Simulation summary

Task: estimate the HISS result for interstitial Mo in wurtzite GaN (P63mc) (net spin 2 μB at charge +4 and 3 μB at charge +3, in a metastable form at charge +4) (remark: an unsure charge correction; the carrier changes its orbital on the way; such barriers missed their lab check, and real ones can be far lower).
Answer: classical capture barrier from the configuration-coordinate curves (electron capture at charge +4) 1.72 eV, Marcus capture barrier (electron capture at charge +4) 1.91 eV and Marcus capture barrier (hole capture at charge +3) 0.04 eV